We ran PBE on Ta3Mo3N4 in P4mm (+4.5% shear strain between [110] and [001]) and found that its strain energy Es is 9.889 meV per atom and its shear stress τ is 6.019 GPa.
We ran MACE-MPA-0 (machine-learned potential) on RuCo3Si4 in R3 (+1% biaxial strain in the (0001) plane) and found that its strain energy Es is 2.816 meV per atom and its mean in-plane stress (negative in compression) is 3.884 GPa.
We ran SevenNet-0 (machine-learned potential) on SrMg2CO in P3m1 (-2.4% biaxial strain in the (10-10) plane) and found that its strain energy Es is 6.028 meV per atom and its mean in-plane stress (negative in compression) is -2.617 GPa.
We ran PBE on Sn2SeTe in R-3m (+3% uniaxial strain along [1-100]) and found that its strain energy Es is 4.301 meV per atom and its uniaxial stress (tension positive) is 1.527 GPa.
We ran PBE on Pb2GaSbO6 in P4/mmm (+2% biaxial strain in the (100) plane) and found that its strain energy Es is 7.858 meV per atom and its mean in-plane stress (negative in compression) is 4.896 GPa.
When SnSi4Ge5 in I-4m2 (+1% uniaxial strain along [110], other dimensions held) is calculated with LDA, the strain energy Es is 0.913 meV per atom and the uniaxial stress (tension positive) is 1.338 GPa.
When BaFe2P2 in I4/mmm (-2% biaxial strain in the (100) plane) is calculated with PET-OMat-S (machine-learned potential), the strain energy Es is 8.222 meV per atom and the mean in-plane stress (negative in compression) is -3.646 GPa.
We ran PBE on BaPbSn2O6 in P4/mmm (+1% uniaxial strain along [001], other dimensions held) and found that its strain energy Es is 0.994 meV per atom and its uniaxial stress (tension positive) is 2.450 GPa.
When SiGe in Pm (+1% biaxial strain in the (001) plane) is calculated with GFN1-xTB (tight binding), the strain energy Es is 2.260 meV per atom and the mean in-plane stress (negative in compression) is 1.540 GPa.
When perovskite Ti3AlN (+2% uniaxial strain along [110]) is calculated with LDA (remark: doubtful), the strain energy Es is 1.840 meV per atom.
When zirconium oxide in Pca2_1 (+2.4% uniaxial strain along [100]) is calculated with r2SCAN, the strain energy Es is 5.479 meV per atom and the uniaxial stress (tension positive) is 6.468 GPa.
When an atomically thin sheet of cadmium dichloride (-1% biaxial strain in its plane) is calculated with PBEsol, the strain energy Es is 1.086 meV per atom and the average in-plane stress (tensile positive) is -0.422 N/m.